Calculations on MgSrBaAs₂ (Cmc2₁) (T/K = 300) with r2SCAN+rVV10 yield a cubic forces at classical thermal displacements percent of harmonic of 18, a four phonon percent of heat carrying phonons scattering of 4 and a tunnelling percent of conductivity of 4.
Calculations on ZrBa₄O₆ (R3̄c) (T/K = 300) with r2SCAN yield a cubic forces at classical thermal displacements percent of harmonic of 16, a four phonon percent of heat carrying phonons scattering of 9 and a tunnelling percent of conductivity of 19.
Calculations on AgInTe₂ (silver indium telluride) (P4̄m2) (T/K = 300) with r2SCAN+rVV10 yield a cubic forces at classical thermal displacements percent of harmonic of 23, a four phonon percent of heat carrying phonons scattering of 37 and a tunnelling percent of conductivity of 3.
With r2SCAN, we obtain for Ti2Pt2GaSb (I-42d) (at 600 K) a cubic forces at classical thermal displacements percent of harmonic of 21, a four phonon percent of heat carrying phonons scattering of 7 and a tunnelling percent of conductivity of 4.
Calculations on SeO2 (P212121) (at 300 K) with r2SCAN+rVV10 yield a cubic forces at classical thermal displacements percent of harmonic of 15, a four phonon percent of heat carrying phonons scattering of 16 and a tunnelling percent of conductivity of 10.
With r2SCAN, we obtain for ordered Sr₀.₅Ca₀.₅O₂ (C2) (T/K = 300) a cubic forces at classical thermal displacements percent of harmonic of 24, a four phonon percent of heat carrying phonons scattering of 12 and a tunnelling percent of conductivity of 4.
With r2SCAN+rVV10, we obtain for MgGeSb₂ (I4̄2d) (T/K = 300) a cubic forces at classical thermal displacements percent of harmonic of 19, a four phonon percent of heat carrying phonons scattering of 17 and a tunnelling percent of conductivity of 1.
With r2SCAN, we obtain for orthorhombic TiNd₂O₅ (T/K = 600) a cubic forces at classical thermal displacements percent of harmonic of 20, a four phonon percent of heat carrying phonons scattering of 9 and a tunnelling percent of conductivity of 23.
Calculations on Dy3WO6(BO3) (P63) (at 300 K) with r2SCAN yield a cubic forces at classical thermal displacements percent of harmonic of 14, a four phonon percent of heat carrying phonons scattering of 6 and a tunnelling percent of conductivity of 16.
Calculations on MnSn(BO3)2 (R-3) (at 600 K) with r2SCAN+U yield a cubic forces at classical thermal displacements percent of harmonic of 19, a four phonon percent of heat carrying phonons scattering of 9 and a tunnelling percent of conductivity of 7.
Calculations on CrSnO₄B (Pnma) (T/K = 600) with r2SCAN+U yield a cubic forces at classical thermal displacements percent of harmonic of 19, a four phonon percent of heat carrying phonons scattering of 8 and a tunnelling percent of conductivity of 10.
With r2SCAN, we obtain for Li₂KAs (Pmmn) (T/K = 300) a cubic forces at classical thermal displacements percent of harmonic of 23, a four phonon percent of heat carrying phonons scattering of 15 and a tunnelling percent of conductivity of 4.